Crystal  System  Method  Remark  Bader atomic charge q(F) in the electronic ground state [e]  Bader charge of F with the core hole (hole charge included) [e]
β-Si3N4(0001) with 6.0 F and 6.0 NH per nm²  surface F atom (bonded to Si, and to Al of the adsorbate; level with the adsorbate-free surface's top heavy atom) beside intact adsorbed AlMe3, coverage 0.67 per nm²  r²SCAN on r²SCAN+rVV10 geometries  at best metastable, as a reacted form is lower  -0.91  -0.10